DFT results

compound; system; functional; remark; stable charge state across the a-In₂O₃ band gap [e]
C_O + H near the interface of amorphous HfO₂ on amorphous In₂O₃; 2.3 Å into the a-In₂O₃ from interface 1; HISS; "one site in one model; shallow levels aren't counted; the passivant doesn't stay bonded at the defect; includes a wider rearrangement of the stack; its depth differs with its charge"; 7